First-principles data

A $\mathrm{W_{Al}}$ center in ordered Ga$_{0.5}$Al$_{0.5}$Sb (#115) (ordered phase of the alloy) was studied in DD-RSH-CAM, where its E$_{ZPL}$ (hole capture, initial charge 0) equals 0.58 eV, its Franck–Condon shift for hole capture at charge 0 equals 0.18 eV, its avg. phonon energy (h⁺ capture at q = 0) equals 18 meV, its Huang–Rhys factor (lower bound) for hole capture in the 0 charge state equals 9.8, its classical barrier for nonradiative hole capture in charge state 0 equals 0.24 eV and its peak photon energy emitted if hole capture by the 0 charge state is radiative equals 0.41 eV.